{"compound": "the reaction SiH2OH* → SiHOH* + H* on Mo/Si-terminated tetragonal MoSi2(110)", "method": "rev-vdW-DF2", "remark": "not checked against measurements", "ΔE_rxn (species adsorbed separately) [eV]": -0.15}
{"compound": "amorphous carbon hydrogenated to 36 at.% H (model composition C96H54)", "system": "reaction C-C + HBr → C-Br + H-C of one molecule with one C-C bond, typical single bond, r = 1.57 Å, attacked C (1 H, 3 C), leaving C (4 C, at 98°, 104° and 121° to the bond)", "method": "r2SCAN on r2SCAN+rVV10 geometries", "remark": "the same calculation in r2SCAN+rVV10 missed its lab check on reaction energies; the glass is a bond-switching model; the product is barely a minimum", "E(product) − E(empty glass) − E(free molecule) [eV]": 4.51}